First-principles data

According to PBEsol, anatase TiO2 with 1 Ti replaced by Zn plus 1 Zn interstitial per 8 f.u. (lowest-energy configuration found, zero stress, space group P1, axes of the ideal anatase cell with a ≤ b) (remark: not checked against measurements; the cell is polar, so this may be a frozen ferroelectric's response; includes local shifts around the defects) has an ionic polarization P_ion (nominal charges) of 9.6 μC/cm². At the PBEsol level, a (111)-oriented SrTiO3/BaTiO3 perovskite superlattice (2 and 2 cation planes in turn, stress-free, space group Cm, pseudocubic axes a ≤ b ≤ c) (remark: not checked against measurements; the cell is polar, so this may be a frozen ferroelectric's response; omits the quantum motion that keeps real SrTiO3 non-polar) shows an ionic polarization P_ion (nominal charges) of 19.2 μC/cm². According to r2SCAN+rVV10, rutile TiO2 with 2 Al for Ti and 1 O vacancy in 16 formula units (lowest arrangement found, (001) film at +1% biaxial strain, space group Cm, the ideal rutile cell's axes a ≤ b) (remark: not checked against measurements; the rutile cell can't hold a distortion that may lower it; functionals disagree on whether it's polar; the cell is polar, so this may be a frozen ferroelectric's response; undoped rutile TiO2 comes out much too soft; includes local shifts around the defects) has an ionic polarization P_ion (nominal charges) of 7.4 μC/cm². According to LDA, a perovskite CaTiO3 supercell of 8 formula units with 1 Ti replaced by Sc and another 1 by Ta (stress-free P1 cell, most stable ordering found, pseudocubic frame with a ≤ b ≤ c) (remark: not checked against measurements; the cell is polar, so this may be a frozen ferroelectric's response; includes local shifts around the defects) has an ionic polarization P_ion (nominal charges) of 4.2 μC/cm². According to LDA, Ba-doped anatase TiO2 with 1 Ba substituting for Ti and 1 oxygen vacancy per 16 formula units (most stable configuration found, fully relaxed, Pm symmetry, ideal anatase axes, a ≤ b) (remark: not checked against measurements; the anatase cell is partly reconstructed; functionals disagree on whether it's polar; the cell is polar, so this may be a frozen ferroelectric's response; includes local shifts around the defects) has an ionic polarization P_ion (nominal charges) of 16.1 μC/cm². At the r2SCAN+rVV10 level, the rutile phase of TiO2 ((111) epilayer with -2% strain along both in-plane directions, space group C2/m, axes as in undistorted rutile, ordered a ≤ b) (remark: not checked against measurements; functionals disagree on whether it's polar; undoped rutile TiO2 comes out much too soft) shows an ionic polarization P_ion (nominal charges) of 0.0 μC/cm². According to LDA, a (110) superlattice of rutile TiO2 and ZrO2 (1 and 1 cation planes in turn, stress-free, space group Pc, the ideal rutile cell's axes a ≤ b) (remark: not checked against measurements; the cell is polar, so this may be a frozen ferroelectric's response; undoped rutile TiO2 comes out much too soft) has an ionic polarization P_ion (nominal charges) of 19.6 μC/cm². According to r2SCAN+rVV10, SrHfO3 perovskite (2 Ta_Hf + 1 Sr vacancy per 8 f.u.) (stress-free P1 cell, most stable ordering found, pseudocubic frame with a ≤ b ≤ c) (remark: not checked against measurements; the cell is polar, so this may be a frozen ferroelectric's response; includes local shifts around the defects) has an ionic polarization P_ion (nominal charges) of 2.8 μC/cm².